DFT results

In the lab, MgB2 (P6/mmm) shows a bulk modulus of 147.2 GPa. Calculations on AlB2-type MgB₂ in P6/mmm, #191 with DFT-PBE yield a B0 of 148 GPa.

Calculations on BaSrHf2O6 in P4/mmm (on the lattice of BaSrTi2O6) with PET-OMAD-S (machine-learned potential) yield a B0 of 304 GPa.